DFT-PBE run on niobium nitride (I4₁md), Si_{N}, on 1 of 18 sublattice sites finished: ΔE_sub = 4.83 eV
DFT-PBE run on IrSeTe (R3), P substituting for Te (site 2 of 2), 1 in 8 finished: ΔE_sub = -0.61 eV
r²SCAN+rVV10 run on Hf2 Nb1 Si8 Ti5 (Pmm2), Na_{Hf} (site 1 of 2), on 1 of 4 sublattice sites finished: ΔE_sub = 2.27 eV
DFT-PBE run on Ba1 Fe2 O6 Ti1 (R3), Nb_{Ti}, on 1 of 4 sublattice sites finished: ΔE_sub = 0.43 eV
DFT (LDA) run on ordered Ga₀.₅Al₀.₅P (P1), In_{Ga} (site 1 of 4), on 1 of 8 sublattice sites finished: ΔE_sub = 0.51 eV
SevenNet-0 (machine-learned potential) run on Al1 Cu6 Ir1 (R-3m), Sn_{Al}, on 1 of 4 sublattice sites finished: ΔE_sub = 0.95 eV
DFT-PBE run on CsHg2 (Fd-3m), K substituting for Cs, 1 in 8 (remark: doubtful) finished: ΔE_sub = -0.05 eV
DFT-PBEsol run on willemite-II Si3N4 (I-43d), In substituting for Si, 1 in 12 (remark: doubtful: it includes the strain energy of another functional's geometry) finished: ΔE_sub = 4.71 eV
TPSS run on Al3 In1 N6 Sc2 (P31m), Ge_{N} (next to 3 Al and 1 In), on 1 of 18 sublattice sites (remark: doubtful: it includes the strain energy of another functional's geometry) finished: ΔE_sub = 4.45 eV
DFT-PBE run on Be2Cu (Fd-3m), Ni substituting for Cu, 1 in 8 finished: ΔE_sub = -0.69 eV
DFT-PBEsol run on As1 B12 P1 (R3m), C_{B} (site 1 of 4), on 1 of 48 sublattice sites finished: ΔE_sub = 2.84 eV
DFT-PBEsol run on Ga1 In2 O6 Sc1 (R3), Al_{Ga}, on 1 of 4 sublattice sites finished: ΔE_sub = -2.79 eV
DFT-PBEsol run on ordered MnS₀.₅Se₀.₅ (R-3m), P_{Se}, on 1 of 7 sublattice sites finished: ΔE_sub = 0.75 eV
SevenNet-0 (machine-learned potential) run on As2 In3 P1 (P3m1), Si_{P}, on 1 of 4 sublattice sites finished: ΔE_sub = 0.93 eV
SevenNet-0 (machine-learned potential) run on 8H-zinc sulfide (P6₃mc), Te_{S} (site 1 of 4), on 1 of 24 sublattice sites finished: ΔE_sub = 1.19 eV
DFT (r2SCAN) run on yttrium niobate (P2/c), W_{Nb}, on 1 of 4 sublattice sites (remark: doubtful: it includes the strain energy of another functional's geometry) finished: ΔE_sub = 3.26 eV
SevenNet-0 (machine-learned potential) run on Pb7 S5 Te2 (P-1), Sb_{Pb} (next to 5 S and 1 Te), on 1 of 14 sublattice sites finished: ΔE_sub = 0.77 eV
optB88-vdW run on ordered Si₁.₅Ge₀.₅C (I-4m2), N_{C}, on 1 of 10 sublattice sites (remark: doubtful: it includes the strain energy of another functional's geometry) finished: ΔE_sub = -0.32 eV
DFT-PBE run on tantalum disulfide, I_{S} in a sheet, on 1 of 24 sublattice sites finished: ΔE_sub = 0.23 eV
DFT (r2SCAN) run on HfNbC2 (Pmmm), Y substituting for Hf, under +0.8% of biaxial strain in the (100) plane ({110} on the underlying cubic axes), 1 in 8 (remark: doubtful: it includes the strain energy of another functional's geometry) finished: ΔE_sub = 1.73 eV
PBE+D3(BJ) run on Al2PSb (P-4m2), Te substituting for Sb, 1 in 8 (remark: doubtful) finished: ΔE_sub = -0.03 eV
DFT (LDA) run on ordered W₀.₅Mo₀.₅N (P6₃/mmc), C_{N}, on 1 of 16 sublattice sites (remark: doubtful: it includes the strain energy of another functional's geometry) finished: ΔE_sub = 0.84 eV
MACE-MPA-0 (machine-learned potential) run on B2 C1 Ni2 Th1 (I4/mmm), Co_{Ni}, on 1 of 10 sublattice sites finished: ΔE_sub = -0.01 eV
PET-OMAD-S (machine-learned potential) run on In3 P1 Sb2 (P3m1), Pb_{In} (next to 4 Sb), on 1 of 12 sublattice sites finished: ΔE_sub = 0.72 eV
DFT-PBEsol run on Cd4 S2 Se1 Te1 (Pmm2), Cl_{Se}, on 1 of 4 sublattice sites finished: ΔE_sub = 0.30 eV
DFT (LDA) run on K1 Na1 O6 Ta2 (P4/mmm), W_{Ta}, on 1 of 6 sublattice sites (remark: doubtful: it includes the strain energy of another functional's geometry) finished: ΔE_sub = 2.70 eV
SevenNet-0 (machine-learned potential) run on Ca1 H3 Ni1 (Pm-3m), Pb_{Ca}, on 1 of 8 sublattice sites finished: ΔE_sub = 3.42 eV
DFT-PBEsol run on C1 N2 Ta6 (P-31m), O_{N}, on 1 of 6 sublattice sites (remark: doubtful: it includes the strain energy of another functional's geometry) finished: ΔE_sub = -0.07 eV
DFT-PBEsol run on Ba2Ag2CS (P-6m2), P substituting for C, 1 in 4 finished: ΔE_sub = -4.13 eV
r²SCAN+D3(BJ) run on Hf2 S3 Se5 Sn2 (Pm), Cl_{Se} (site 2 of 5), on 1 of 10 sublattice sites (remark: doubtful) finished: ΔE_sub = -1.22 eV
DFT (r2SCAN) run on La1 Ru3 Si2 (P6/mmm), Ba_{La}, on 1 of 9 sublattice sites (remark: doubtful) finished: ΔE_sub = 1.60 eV
DFT-PBE run on Li7 Pb2 (Cmmm), Cd_{Pb} (next to 13 Li and 1 Pb), on 1 of 8 sublattice sites (remark: doubtful) finished: ΔE_sub = 0.50 eV